Simulation summary

When a neutral N vacancy (site 4 of 5) in InGa5N5As (Cm) (36-atom cell, from the pure elements) is calculated with DFT-PBEsol, the E_form is 1.4 eV.
We ran DFT-HSE06 on V_{Na}[0] in orthorhombic CsNa₂H₂F (Immm, No. 71) (30-atom supercell, referenced to the pure elements) (remark: doubtful: it includes the strain energy of another functional's geometry) and found that its E_form is 3.3 eV.
When V_{Ag}[0] (site 2 of 7) in orthorhombic AuAg₁₂Sn₃ (Amm2, No. 38) (32-atom supercell, referenced to the pure elements) is calculated with SevenNet-l3i5 (machine-learned potential), the E_form is 0.3 eV.
When a neutral Mg interstitial in Mg2RhBiO6 (R3) (40-atom cell, from the pure elements) is calculated with DFT-PBEsol, the E_form is -3.2 eV.